DFT results

ordered Ge$_{0.3}$Si$_{0.7}$ (#8) by GGA-PBE (remark: doubtful) => mean electron mass 0.27 electron masses